Ir(111) with 25% of its top-layer atoms replaced by Sn by r2SCAN+rVV10 (remark: the program warned about an electronic state; the added element's arrangement is assumed) -> d-band centre of top-layer Ir relative to the Fermi level -2.19 eV